Simulation summary

Q: What does DFT-HSE06 give for trigonal Ba$_{3}$Bi$_{2}$TeO$_{9}$ (#165)?
A: The formation energy from the elements is -1.9 eV/atom.